Calculated properties

crystal & symmetry & method & result \\
\hline
NaHgGaBr4 & C2/m & r²SCAN+rVV10 & calculated min. direct gap 2.86 eV; calculated fundamental gap including spin–orbit effects 2.83 eV \\
Rb3Pb2NpTe6 & C2/m & r²SCAN+rVV10 & magnetization M 0.00 Bohr magnetons per atom \\